Simulation summary

tetragonal NaLaSbI (space group P4/mmm) by PBE+D3 → E_f -1.3 eV atom⁻¹
orthorhombic Li2ScCoF7 (space group Imma) by PBE+U → E_f -3.3 eV atom⁻¹
trigonal InBN2 (space group P3m1) by GGA-PBEsol → E_f 0.1 eV atom⁻¹
trigonal WReS2Te2 (space group P3m1) by optB88-vdW → E_f -0.3 eV atom⁻¹